First-principles data

We ran HSE06 on the (100) surface of ScRhPtIn [I-4m2] (10.7 Å film) (remark: doubtful: it includes the strain energy of another functional's geometry) and found that its surface energy is 1.60 J/m2.

As measured, Fe (phase not stated) has a mean surface energy of 2.1 J/m² (generally measured just below melting point). We ran SevenNet-0 (machine-learned potential) on a Fe(0001) slab [No. 166] (7.7 Å film) and found that its surface energy is 1.24 J/m2.

We ran PBEsol on a CoPd2(001) slab [No. 71] (12.1 Å film) and found that its surface energy is 2.08 J/m2.

When a KAu3Sn3(100) slab [No. 59] (4.7 Å film) is calculated with HSE06 (remark: doubtful: it includes the strain energy of another functional's geometry), the surface energy is 0.40 J/m2.

We ran HSE12 on a SrMnGe(100) slab [No. 129] (6.0 Å film) (remark: doubtful: it includes the strain energy of another functional's geometry) and found that its surface energy is 1.21 J/m2.

We ran r2SCAN on a Hf3Ti3Ge2Si(10-10) slab [No. 189] (12.1 Å film) and found that its surface energy is 2.35 J/m2.

We ran r2SCAN on a LaRhGe(11-20) slab [No. 194] (8.5 Å film) and found that its surface energy is 1.24 J/m2.

We ran PBEsol on a NiBi2O6(001) slab [No. 136] (14.7 Å film) and found that its surface energy is 1.05 J/m2.

We ran PBEsol on a Ca2Nb2O7(110) slab [No. 12] (16.4 Å film) and found that its surface energy is 0.75 J/m2.

We ran HSE12s on a GeSiCSn(010) slab [No. 25] (9.4 Å film) (remark: doubtful: it includes the strain energy of another functional's geometry) and found that its surface energy is 1.31 J/m2.

We ran r2SCAN on a TaMo2(110) slab [No. 123] (9.0 Å film) and found that its surface energy is 2.97 J/m2.

When a MgHfO3(10-11) slab [No. 148] (8.7 Å film) is calculated with r2SCAN, the surface energy is 1.67 J/m2.

We ran HSE06 on a Zr2AlC(11-20) slab [No. 166] (6.6 Å film) (remark: doubtful: it includes the strain energy of another functional's geometry) and found that its surface energy is 2.29 J/m2.

We ran PBEsol on a Cs2ZnSnTe4(100) slab [No. 121] (18.0 Å film) and found that its surface energy is 0.18 J/m2.

When a Pb3Zn2S5(010) slab [No. 12] (8.2 Å film) is calculated with r2SCAN, the surface energy is 0.20 J/m2.

When a Rh4Pd(001) slab [No. 71] (6.7 Å film) is calculated with PET-OMat-S (machine-learned potential), the surface energy is 2.28 J/m2.

We ran HSE06 on a Cs2TlMnCl6(110) slab [No. 225] (14.9 Å film) (remark: doubtful: it includes the strain energy of another functional's geometry) and found that its surface energy is 0.13 J/m2.

We ran optPBE-vdW on a Ba2NbO4(001) slab [No. 139] (19.8 Å film) (remark: doubtful: it includes the strain energy of another functional's geometry) and found that its surface energy is 0.57 J/m2.

We ran PBEsol on a Sc6Ir5Pt(010) slab [No. 65] (19.9 Å film) and found that its surface energy is 2.11 J/m2.

We ran HSE12s on the (001) surface of TaIrSi [Pnma] (7.3 Å film) (remark: doubtful: it includes the strain energy of another functional's geometry) and found that its surface energy is 3.30 J/m2.

When a KBH4(100) slab [No. 137] (9.3 Å film) is calculated with SG4, the surface energy is 0.19 J/m2.

We ran SevenNet-0 (machine-learned potential) on a Ti4VGe3(100) slab [No. 140] (9.9 Å film) and found that its surface energy is 1.86 J/m2.

We ran PBEsol on the (100) surface of Mn2ZrGe2 [I4/mmm] (5.6 Å film) and found that its surface energy is 2.28 J/m2.

We ran SevenNet-0 (machine-learned potential) on the (10-10) surface of W2Fe3P [P63/mmc] (8.2 Å film) and found that its surface energy is 2.52 J/m2.